First-principles data

Task: estimate the r²SCAN result for Mg2Ir5BeB2 (P4/mbm).
Answer: C11 390 GPa, C12 187 GPa, C13 130 GPa, C33 482 GPa, C44 92.7 GPa and C66 132 GPa

Task: estimate the r²SCAN result for Zr4C2SbP (P-6m2).
Answer: formation energy per atom -1.07 eV/atom

Task: estimate the r²SCAN result for SrPd7Sb2P2 (C2/m).
Answer: density of states at the Fermi level with spin-orbit coupling 0.45 per eV per atom

Task: estimate the r²SCAN result for Sc2Zn6Ge3 (P-62m).
Answer: plasma frequency ωp 2.21 eV, Fermi velocity vF (rms) 4.15 ×10⁵ m/s, bulk resistivity × electron mean free path 43.6 ×10⁻¹⁶ Ω m², minimum plasma frequency 2.04 eV, maximum plasma frequency 2.50 eV and figure of merit ρλ along the optimal transport axis 34.4 ×10⁻¹⁶ Ω m²

Task: estimate the r²SCAN result for TaNiRhZn (F-43m).
Answer: wavelength of the reflectance dip 510 nm and minimum reflectance of the dip 46 %

Task: estimate the r²SCAN result for VCo6Al5 (Cmmm).
Answer: principal component of the electric field gradient at the vanadium site -0.28 ×10²¹ V/m², EFG asymmetry parameter η at the V site 0.84, absolute value of eQV_zz/h at the vanadium nucleus 0.355 MHz and frequency of the uppermost V NQR line 0.070 MHz

Q: What does r²SCAN give for AgTa2O6 (P4/mmm)?
A: The Ag 4d PDOS at EF (states/eV/Ag atom) is 0.86, the Ta 5d PDOS at EF (states/eV/Ta atom) is 0.028 and the O 2p PDOS at EF (states/eV/O atom) is 0.60.

Task: estimate the r²SCAN result for Sc3RuIn3Sn2 (P-62m).
Answer: mean Sc Bader volume 13.2 Å3, mean Ru Bader volume 23.8 Å3, mean In Bader volume 22.7 Å3 and mean Sn Bader volume 34.2 Å3

Task: estimate the r²SCAN result for Mg6AuZn2 (P-3m1).
Answer: principal component of the electric field gradient at the zinc site 0.38 ×10²¹ V/m², EFG asymmetry parameter η at the Zn site 0.00, absolute value of eQV_zz/h at the zinc nucleus 1.13 MHz and frequency of the uppermost Zn NQR line 0.339 MHz

Q: What does r2SCAN+rVV10 give for ordered HgSe0.5S0.5 (P3m1)?
A: The B0 is 56 GPa.

Task: estimate the r²SCAN result for K3AgF6 (P21/c).
Answer: spin splitting between the valence band edges 0.98 eV and energy of the other spin channel's band edge above the conduction band minimum 4.44 eV

Q: What does r2SCAN+U give for Sr3Mn2MoO9 (P-3m1)?
A: The total magnetic moment per atom is 0.53 μ_B/atom.